Computed values

## Li$_{2}$MnSnBr$_{6}$ (R3, No. 146)
r2SCAN+U+rVV10 results
minimum lithium–bromine bond distance d$_{min}$: 2.64 Å
minimum manganese–bromine bond distance d$_{min}$: 2.68 Å
minimum tin–bromine bond distance d$_{min}$: 2.92 Å

## KI$_{4}$Br (P$\bar{1}$, No. 2)
r2SCAN+rVV10 results
d$_{NN}$(I–I): 2.80 Å
minimum iodine–bromine bond distance d$_{min}$: 2.84 Å
minimum potassium–bromine bond distance d$_{min}$: 3.24 Å

## ordered Sr$_{1.5}$Ca$_{3.5}$Au$_{2}$ (C2/m, No. 12)
r²SCAN results
minimum calcium–gold bond distance d$_{min}$: 2.99 Å
minimum strontium–gold bond distance d$_{min}$: 3.41 Å

## K$_{2}$EuGeSe$_{5}$ (P2$_{1}$/c, No. 14)
r2SCAN+rVV10 results
minimum germanium–selenium bond distance d$_{min}$: 2.34 Å
d$_{NN}$(Se–Se): 2.54 Å
minimum europium–selenium bond distance d$_{min}$: 3.06 Å
minimum potassium–selenium bond distance d$_{min}$: 3.14 Å

## Ac$_{3}$Cu$_{2}$RuO$_{9}$ (C2/m, No. 12)
r2SCAN+U results
minimum copper–oxygen bond distance d$_{min}$: 1.91 Å
minimum ruthenium–oxygen bond distance d$_{min}$: 1.94 Å
minimum actinium–oxygen bond distance d$_{min}$: 2.64 Å

## LaAu$_{3}$Ga$_{3}$ (Pmmn, No. 59)
r²SCAN results
minimum gold–gallium bond distance d$_{min}$: 2.55 Å
minimum lanthanum–gold bond distance d$_{min}$: 3.23 Å

## La$_{4}$Pd$_{12}$Au (Im$\bar{3}$m, No. 229)
r²SCAN results
minimum palladium–gold bond distance d$_{min}$: 2.64 Å
d$_{NN}$(Pd–Pd): 2.75 Å
minimum lanthanum–palladium bond distance d$_{min}$: 3.06 Å

## Cs$_{2}$SrH$_{2}$Cl$_{2}$ (I4/mmm, No. 139)
r2SCAN+rVV10 results
minimum strontium–hydrogen bond distance d$_{min}$: 2.45 Å
minimum strontium–chlorine bond distance d$_{min}$: 2.88 Å
minimum cesium–chlorine bond distance d$_{min}$: 3.44 Å

## YRuZn2 (Pnma)
r²SCAN results
minimum ruthenium–zinc bond distance d$_{min}$: 2.52 Å
minimum yttrium–ruthenium bond distance d$_{min}$: 2.76 Å

## HfAl$_{7}$ (Fm$\bar{3}$m, No. 225)
r²SCAN results
d$_{NN}$(Al–Al): 2.86 Å
minimum hafnium–aluminum bond distance d$_{min}$: 2.86 Å

## Y12Co6Sb (Im-3)
r²SCAN results
d$_{NN}$(Co–Co): 2.16 Å
minimum yttrium–cobalt bond distance d$_{min}$: 2.69 Å
minimum yttrium–antimony bond distance d$_{min}$: 3.51 Å

## MnF3 (P21/c)
r2SCAN+U results
minimum manganese–fluorine bond distance d$_{min}$: 1.83 Å

## Ca2CuAuSb2 (Pm)
r²SCAN results
minimum copper–antimony bond distance d$_{min}$: 2.75 Å
minimum calcium–copper bond distance d$_{min}$: 2.84 Å
minimum gold–antimony bond distance d$_{min}$: 2.87 Å

## Ag6CdF12 (R-3)
r²SCAN results
minimum silver–fluorine bond distance d$_{min}$: 2.15 Å
minimum cadmium–fluorine bond distance d$_{min}$: 2.20 Å

## ordered SrRh$_{2}$Sb$_{1.5}$As$_{0.5}$ (P$\bar{4}$m2, No. 115)
r²SCAN results
minimum rhodium–arsenic bond distance d$_{min}$: 2.56 Å
minimum rhodium–antimony bond distance d$_{min}$: 2.56 Å
minimum strontium–antimony bond distance d$_{min}$: 3.39 Å

## CdNp$_{2}$F$_{11}$ (Ibam, No. 72)
r2SCAN+U results
minimum neptunium–fluorine bond distance d$_{min}$: 2.12 Å
minimum cadmium–fluorine bond distance d$_{min}$: 2.32 Å